Computed values

Crystal, Symmetry, Case, Functional, Result
barium palladium antimonide Ba3Pd4Sb4, No. 12, -, "the Boltzmann equation for a metal (on r²SCAN's electron-phonon coupling, with PBEsol's spin-orbit correction)", "electronic mean free path ℓ at T = 300 K from r²SCAN, with any spin–orbit coupling correction included 4.4 nm; electron-phonon resistivity ρ_e-ph at T = 300 K 67.82 μΩ cm; r2SCAN resistivity of a square wire of width 8 nm at 300 K, including any spin-orbit correction 64.1 μΩ cm; electron transport relaxation time τ_tr at 300 K (Drude model, r2SCAN, incl. any SOC correction) 8.8 fs; resistivity anisotropy ρ_max/ρ_min (r2SCAN, with any spin-orbit correction) 2.74; minimum over directions of the phonon-limited resistivity ρ at 300 K (r2SCAN, with SOC correction if any) 45.91 μΩ cm"
La2Cu4Zn5 intermetallic, No. 69, -, r2SCAN, "r2SCAN resistivity of a square wire of width 8 nm at 300 K, including any spin-orbit correction 45.1 μΩ cm; electron transport relaxation time τ_tr at 300 K (Drude model, r2SCAN, incl. any SOC correction) 9.3 fs; electrical resistivity due to phonon scattering at 77 K in the Ziman approximation, using r2SCAN with any correction for spin-orbit interaction 6.32 μΩ cm; r²SCAN intraband plasma frequency with spin-orbit coupling correction, if any 4.04 eV; temperature coefficient of the phonon-limited resistivity at 300 K (r2SCAN, with any spin-orbit correction) 0.348 % per K; resistivity anisotropy ρ_max/ρ_min 1.48"
Cu2CdGeSeS3, Cm, (221) surface, r2SCAN, specific surface energy 0.51 J/m^2
yttrium titanium oxide Y2Ti3O9, No. 33, -, r²SCAN+rVV10, rigidity modulus 99 GPa; Young's modulus (Y) 251 GPa